Computed values

We ran r²SCAN+rVV10 on hcp argon (P63/mmc, #194) and found that its electron density-of-states effective mass is 0.55 m_e, its effective conduction band density of states (300 K) is 1e+19 cm^-3, its CB1–CB2 separation is 2.70 eV, its hole eff. mass is 6.9 m_e, its mdh* is 14 m_e and its valence band effective density of states Nv at 300 K is 1.3e+21 cm^-3.
We ran r²SCAN on Sr4BiO13P3 (P21/m, #11) and found that its electron density-of-states effective mass is 3.0 m_e, its effective conduction band density of states (300 K) is 1.3e+20 cm^-3, its CB1–CB2 separation is 0.11 eV, its hole eff. mass is 2.0 m_e, its mdh* is 3.7 m_e and its valence band effective density of states Nv at 300 K is 1.8e+20 cm^-3.
When CaFeF5 (C2/c) is calculated with r²SCAN+U, the electron density-of-states effective mass is 42 m_e, the effective conduction band density of states (300 K) is 6.9e+21 cm^-3, the energy difference from the first conduction band to the next with the same spin is 0.00 eV, the hole eff. mass is 3.4 m_e, the mdh* is 13 m_e and the valence band effective density of states Nv at 300 K is 1.2e+21 cm^-3.
We ran r²SCAN on NaCaBe2B2O6F (Cc, #9) and found that its electron density-of-states effective mass is 0.59 m_e, its effective conduction band density of states (300 K) is 1.1e+19 cm^-3, its CB1–CB2 separation is 0.77 eV, its hole eff. mass is 3.9 m_e, its mdh* is 6.2 m_e and its valence band effective density of states Nv at 300 K is 3.8e+20 cm^-3.
When CdBi2PbO6 (R3, #146) is calculated with r²SCAN, the electron density-of-states effective mass is 5.5 m_e, the effective conduction band density of states (300 K) is 3.3e+20 cm^-3, the CB1–CB2 separation is 2.05 eV, the hole eff. mass is 4.5 m_e, the mdh* is 14 m_e and the valence band effective density of states Nv at 300 K is 1.3e+21 cm^-3.
When TcTl2F6 (P-3m1, #164) is calculated with r²SCAN, the electron density-of-states effective mass is 20 m_e, the effective conduction band density of states (300 K) is 2.2e+21 cm^-3, the energy difference from the first conduction band to the next with the same spin is 0.00 eV, the hole eff. mass is 14 m_e, the mdh* is 19 m_e and the valence band effective density of states Nv at 300 K is 2.1e+21 cm^-3.
When C18H38FeN14Ni (P-1) is calculated with r²SCAN+rVV10, the electron density-of-states effective mass is 9.9 m_e, the effective conduction band density of states (300 K) is 7.8e+20 cm^-3, the energy difference from the first conduction band to the next with the same spin is 0.18 eV, the absolute energy difference between the majority- and minority-spin conduction band edges is 1.31 eV, the hole eff. mass is 14 m_e and the mdh* is 6.9 m_e.
We ran r²SCAN+rVV10 on TeS7Br2 (Pnma, #62) and found that its electron density-of-states effective mass is 4.3 m_e, its effective conduction band density of states (300 K) is 2.3e+20 cm^-3, its CB1–CB2 separation is 0.00 eV, its hole eff. mass is 4.4 m_e, its mdh* is 6.6 m_e and its valence band effective density of states Nv at 300 K is 4.2e+20 cm^-3.
When C20H26N4O6S2 (P-1, #2) is calculated with r²SCAN+rVV10, the electron density-of-states effective mass is 3.4 m_e, the effective conduction band density of states (300 K) is 1.6e+20 cm^-3, the CB1–CB2 separation is 0.75 eV, the hole eff. mass is 9.6 m_e, the mdh* is 6.7 m_e and the valence band effective density of states Nv at 300 K is 4.4e+20 cm^-3.
When Ca6AsP2I3 (C2/m, #12) is calculated with r²SCAN+rVV10, the electron density-of-states effective mass is 1.1 m_e, the effective conduction band density of states (300 K) is 3e+19 cm^-3, the CB1–CB2 separation is 0.49 eV, the hole eff. mass is 1.9 m_e, the mdh* is 2.7 m_e and the valence band effective density of states Nv at 300 K is 1.1e+20 cm^-3.
When Mg5ZnO6 (C2/m) is calculated with r²SCAN, the electron density-of-states effective mass is 0.35 m_e, the effective conduction band density of states (300 K) is 5.3e+18 cm^-3, the CB1–CB2 separation is 3.48 eV, the hole eff. mass is 1.5 m_e, the mdh* is 2.0 m_e and the valence band effective density of states Nv at 300 K is 7.3e+19 cm^-3.
When C17H16N2O5 (Cc) is calculated with r²SCAN+rVV10, the electron density-of-states effective mass is 24 m_e, the effective conduction band density of states (300 K) is 3e+21 cm^-3, the CB1–CB2 separation is 0.00 eV, the hole eff. mass is 18 m_e, the mdh* is 14 m_e and the valence band effective density of states Nv at 300 K is 1.4e+21 cm^-3.
We ran r²SCAN+rVV10 on K7O2I2Cl (I4/mmm, #139) and found that its electron density-of-states effective mass is 0.40 m_e, its effective conduction band density of states (300 K) is 6.5e+18 cm^-3, its CB1–CB2 separation is 0.78 eV, its hole eff. mass is 2.0 m_e, its mdh* is 5.3 m_e and its valence band effective density of states Nv at 300 K is 3.1e+20 cm^-3.
When GaScK2F6 (Fm-3m, #225) is calculated with r²SCAN, the electron density-of-states effective mass is 4.7 m_e, the effective conduction band density of states (300 K) is 2.6e+20 cm^-3, the CB1–CB2 separation is 0.16 eV, the hole eff. mass is 1.4 m_e, the mdh* is 3.2 m_e and the valence band effective density of states Nv at 300 K is 1.4e+20 cm^-3.
When MnBaO2 (Pnma, #62) is calculated with r²SCAN+U, the electron density-of-states effective mass is 0.73 m_e, the effective conduction band density of states (300 K) is 1.6e+19 cm^-3, the energy difference from the first conduction band to the next with the same spin is 0.49 eV, the hole eff. mass is 21 m_e, the mdh* is 19 m_e and the valence band effective density of states Nv at 300 K is 2e+21 cm^-3.
We ran r²SCAN on MgTeO4 (Pnc2, #30) and found that its electron density-of-states effective mass is 0.40 m_e, its effective conduction band density of states (300 K) is 6.4e+18 cm^-3, its CB1–CB2 separation is 3.18 eV, its hole eff. mass is 3.2 m_e, its mdh* is 5.4 m_e and its valence band effective density of states Nv at 300 K is 3.1e+20 cm^-3.
We ran r²SCAN on Ba2CmTaO6 (R-3, #148) and found that its electron density-of-states effective mass is 2.6 m_e, its effective conduction band density of states (300 K) is 1e+20 cm^-3, its energy difference from the first conduction band to the next with the same spin is 0.04 eV, its hole eff. mass is 6.5 m_e, its mdh* is 7.4 m_e and its valence band effective density of states Nv at 300 K is 5.1e+20 cm^-3.
When Sr2Na3F7 (I4/mmm, #139) is calculated with r²SCAN, the electron density-of-states effective mass is 0.75 m_e, the effective conduction band density of states (300 K) is 1.6e+19 cm^-3, the CB1–CB2 separation is 1.16 eV, the hole eff. mass is 13 m_e, the mdh* is 21 m_e and the valence band effective density of states Nv at 300 K is 2.5e+21 cm^-3.
We ran r²SCAN+rVV10 on C12H8FeN2 (P21/m, #11) and found that its electron density-of-states effective mass is 7.6 m_e, its effective conduction band density of states (300 K) is 5.2e+20 cm^-3, its CB1–CB2 separation is 0.00 eV, its hole eff. mass is 35 m_e, its mdh* is 21 m_e and its valence band effective density of states Nv at 300 K is 2.4e+21 cm^-3.
We ran r²SCAN on NaAg2F3 (Pmmn) and found that its electron density-of-states effective mass is 0.52 m_e, its effective conduction band density of states (300 K) is 9.4e+18 cm^-3, its CB1–CB2 separation is 1.10 eV, its hole eff. mass is 2.6 m_e, its mdh* is 7.3 m_e and its valence band effective density of states Nv at 300 K is 4.9e+20 cm^-3.
We ran r²SCAN+rVV10 on InCaKCl4 (I4mm, #107) and found that its electron density-of-states effective mass is 3.5 m_e, its effective conduction band density of states (300 K) is 1.7e+20 cm^-3, its CB1–CB2 separation is 0.82 eV, its hole eff. mass is 2.0 m_e, its mdh* is 5.2 m_e and its valence band effective density of states Nv at 300 K is 3e+20 cm^-3.
When PtNiBa2O6 (P-3m1, #164) is calculated with r²SCAN+U, the electron density-of-states effective mass is 4.5 m_e, the effective conduction band density of states (300 K) is 2.4e+20 cm^-3, the CB1–CB2 separation is 0.17 eV, the hole eff. mass is 4.3 m_e, the mdh* is 11 m_e and the valence band effective density of states Nv at 300 K is 9.1e+20 cm^-3.
When LaCeS2F2 (P4mm) is calculated with r²SCAN, the electron density-of-states effective mass is 0.34 m_e, the effective conduction band density of states (300 K) is 4.9e+18 cm^-3, the energy difference from the first conduction band to the next with the same spin is 0.43 eV, the absolute energy difference between the majority- and minority-spin conduction band edges is 0.11 eV, the hole eff. mass is 6.2 m_e and the mdh* is 4.8 m_e.
When ordered K0.5Li0.5NpBr4 (P-1, #2) is calculated with r²SCAN+rVV10, the electron density-of-states effective mass is 12 m_e, the effective conduction band density of states (300 K) is 9.8e+20 cm^-3, the energy difference from the first conduction band to the next with the same spin is 0.00 eV, the absolute energy difference between the majority- and minority-spin conduction band edges is 0.82 eV, the hole eff. mass is 5.3 m_e and the mdh* is 3.6 m_e.